| compound | symmetry | theory | remark | B0 [GPa] |
|---|---|---|---|---|
| SnRhScMg | F-43m | PBEsol | - | 100 |
| TiNb2CN2 | I4/mmm | PET-MAD-S 1.6 (machine-learned potential) | - | 244 |
| SnNi2Ta | Fm-3m | LDA | - | 215 |
| NiTiSi | P4/nmm | PBEsol | - | 177 |
| TiAg4Te4 | I-42m | GAM | - | 22 |
| MgP2 | I4122 | r²SCAN | - | 50 |
| Ga2FeO4 | P-3m1 | rVV10 | - | 97 |
| BiIn2Te | R-3m | PBEsol | - | 49 |
| TaTiCN | Imm2 | PBEsol | - | 286 |
| CaRu2P2 | I4/mmm | PBEsol | - | 125 |
| In4Se3S | Cm | HSE06+D3(BJ) | - | 33 |
| PtSnS2Se2 | Imm2 | PBEsol | - | 40 |
| InPdSb | P3m1 | PBEsol | - | 73 |
| CaAuLi | Imm2 | PBEsol | - | 43 |
| Zn4YCa | F-43m | PET-OMat-S (machine-learned potential) | - | 57 |
| Zr2Lu2S7 | Fd-3m | SevenNet-l3i5 (machine-learned potential) | - | 81 |
| WLu3Y3O12 | R3 | PBEsol | - | 157 |
| Rb2CsAt3 | P-3m1 | PBEsol | - | 10 |
| Zr3TaN | Pm-3m | PBEsol | - | 167 |
| Ca2Zn3CdGa2Al2 | C2 | PBEsol | - | 64 |
| AuSrBa2 | P4/mmm | PBEsol | - | 19 |
| GaCuZr | P-6m2 | SevenNet-0 (machine-learned potential) | doubtful: it relaxed to a cell whose proportions differ from the given one's by over 8% | 123 |
| CaSr5Ge2O2 | I4/mmm | PBEsol | - | 52 |
| Ni9WCr2 | P-3m1 | PBEsol | - | 234 |
| LaIrCuZn | R3m | MACE-MPA-0 (machine-learned potential) | - | 75 |
| SrB2C2 | I4/mcm | SG4 | - | 135 |
| Sr4SiGeO8 | F222 | PBEsol | - | 88 |
| RuGe2 | I4/mcm | PET-OMat-S (machine-learned potential) | - | 140 |
| ZrTaAg | P4/nmm | PBEsol | - | 144 |
| AlSr2BaO | P4/mmm | PBEsol | - | 40 |
| Ir4EuSrGe4 | Cmmm | HSE06 | - | 112 |
| SnMgAs2 | Pna2_1 | PBEsol | - | 51 |